Simulation summary

a-InGaZnO4, O atom (neighbours Ga at 1.87 Å (which has 4 O), Zn at 2.07 Å (2 O), In at 2.16 Å (5 O), Zn at 2.17 Å (4 O); 3.56 Å from the defect) at an O vacancy holding one H (charge -1; as H on metal; the missing O was bonded to 1 Ga and 2 Zn; nearest metals Zn at 1.9 Å, Ga at 2.0 Å, Zn at 2.1 Å, Ga at 2.6 Å and Zn at 2.9 Å) | HSE06 on r2SCAN geometries (remark: such values missed their lab check; a learned potential made the glass; metals trap two of the electrons, and in HSE06 such forms are almost never as stable as charge +1; includes a lasting rearrangement of the glass) | ¹⁷O NMR quadrupolar coupling parameter C_Q 3.41 MHz | EFG tensor asymmetry 0.45